DFT results

CaPtAs (I41md, No. 109), after r2SCAN structural relaxation / r²SCAN + SOC + Boltzmann transport with a constant relaxation time (remark: the same calculation in r2SCAN missed its lab check on Hall coefficients for a constant mean free path; a component's sign depends on the scattering that is assumed; so anisotropic that a polycrystal's value can lie far from the mean) / initial slope dρ_H/dB of the ordinary Hall resistivity for B ∥ a at 295 K (negative if electron-like): 5.69 ×10⁻¹⁰ m³/C / ordinary Hall coefficient R0 in the low-field limit (T = 295 K, H ∥ c, negative for electrons): -0.442 ×10⁻¹⁰ m³/C / orientationally averaged weak-field ordinary Hall coefficient at 295 K: 3.65 ×10⁻¹⁰ m³/C
β-silicon nitride (P63/m, No. 176), interstitial O atom adjacent to a Si antisite on the N site, charge 0, spin 1/2, on the N site with 3 Si at a mean 1.74 Å, about C1 symmetry, nucleus: N with 3 Si at 1.69 to 1.75 Å, 2.9 Å from the atom with the most spin / HSE06 (remark: this charge is never the stable one) / atomic p spin population ρp (PAW sphere): 0.024 electrons
rocksalt titanium nitride, interstitial H atom, in the energetically most favorable arrangement on its migration route / r²SCAN (remark: a rival form or path lies close; not checked against measurements) / Ω_rel: 2.8 Å^3
NH(ads) → H(ads) + N(ads) on Rh(111) at 7.9 nm⁻² NH precoverage, lateral cell area: 1.01 nm² / harmonic transition-state theory on r²SCAN+rVV10//rev-vdW-DF2 (remark: the same calculation in rev-vdW-DF2 missed its lab check on clean surfaces' barriers; the layer rearranges into a higher form than its reference, and a lower one may exist; the slab's lower magnetic state isn't used) / decadic logarithm of the forward rate coefficient in s⁻¹ at 200 °C: 1.8 / decadic logarithm of the forward rate coefficient in s⁻¹ at 300 °C: 3.8 / decadic logarithm of the forward rate coefficient in s⁻¹ at 400 °C: 5.3 / common logarithm of the rate constant of the back reaction in s⁻¹ per site, at 300 °C and unit coverages: 4.8
amorphous In-Ga-O with In:Ga = 2:1, In atom (bonded to 6 O at 2.10 to 2.47 Å), non-defective cell, melt-quench realization 1 / HSE06 on r²SCAN geometries (remark: such values missed their lab check, which had only other elements; a learned potential made the glass) / ¹¹⁵In C_Q: 216 MHz
wurtzite aluminum nitride, Mg dopant on an Al site, 1×10²⁰ cm⁻³ of defects in the -1 charge state, neglecting phonon-carrier scattering / r²SCAN + T-matrix and Boltzmann transport (remark: this method missed its lab check on dopants that give free carriers; the defect's scattering is probably a little low) / average inverse relaxation time for phonon-defect scattering at 2 THz (force-constant change ΔK only): 0.073 ns⁻¹ / average inverse relaxation time for phonon-defect scattering at 3 THz (force-constant change ΔK only): 0.39 ns⁻¹ / average inverse relaxation time for phonon-defect scattering at 4 THz (force-constant change ΔK only): 1.4 ns⁻¹ / average inverse relaxation time for phonon-defect scattering at 6 THz (force-constant change ΔK only): 18 ns⁻¹ / average inverse relaxation time for phonon-defect scattering at 8 THz (force-constant change ΔK only): 48 ns⁻¹ / average inverse relaxation time for phonon-defect scattering at 12 THz (force-constant change ΔK only): 33 ns⁻¹
low-density a-InGaZnO4 (ρ = 4.75 g/cm³), O atom (bonded to 1 In and 2 Zn; to 2 In and 2 Zn without the defect; 3.48 Å from the defect) at an O vacancy (charge 0; the missing O was bonded to 2 In and 1 Zn; nearest metals In at 1.8 Å, Zn at 2.2 Å, In at 2.5 Å, Ga at 3.3 Å and In at 3.6 Å) / r²SCAN (remark: such values missed their lab check; a learned potential made the glass; includes a lasting rearrangement of the glass) / ¹⁷O QCC (C_Q): 5.03 MHz / EFG tensor asymmetry: 0.21
Si0.5Ge0.5(100)(2×1) with two H per dimer (one on each atom), etch step (*Si)2(*SiH)Ge(OH) + H2O(g) + H2O(g) → (*Si)(*SiH)Ge(OH)2 + *SiH + H2O(g) (H2O breaking the Ge-Si back bond, with a second H2O as the proton's relay), Ge site with initial bond lengths Ge-O 1.81 Å and Ge-Si 2.40, 2.41, 2.46 Å, breaking the 2.41 Å bond, 1.22 nm² cell / HSE06-D3(BJ)//r²SCAN+rVV10 (remark: not checked against measurements; one random arrangement of the alloy) / simultaneous adsorption energy of both reactant molecules (below zero when bound): -0.90 eV / reaction energy from separated reactants to separated products: 0.45 eV / ΔE_rxn from isolated reactants to adsorbed products (before desorption): -0.01 eV / desorption energy E_des of the volatile product: 0.46 eV